First-principles data

crystal & case & theory & remark & NQCC C_Q for ¹⁷O [MHz] & electric-field-gradient (EFG) asymmetry η \\
\hline
amorphous InGaZnO4 & O atom (bonded to 2 Ga and 1 Zn; 3.57 Å from the defect) at an O vacancy holding two H (charge +2; as one H on metal and a hydroxyl; the missing O was bonded to 1 Ga and 3 Zn; nearest metals Zn at 1.8 Å, Zn at 1.9 Å, Zn at 2.7 Å, Ga at 3.1 Å and In at 3.4 Å) & r2SCAN & such values missed their lab check; a learned potential made the glass & 3.75 & 0.67 \\